First-principles data

With DFT-PBEsol, we obtain for rammelsbergite (nickel diarsenide) (space group No. 58) a formation energy of -0.30 eV/atom. Calculations on monoclinic GeSiTi2 (space group No. 12) with MACE-MPA-0 (machine-learned potential) (remark: doubtful) yield a formation energy of -0.49 eV/atom. With DFT (LDA), we obtain for Al4Sb3N (space group P-43m) a formation energy of -0.21 eV/atom. With DFT-PBEsol, we obtain for trigonal Cd3Hg3S5Se (space group No. 156) a formation energy of -0.40 eV/atom.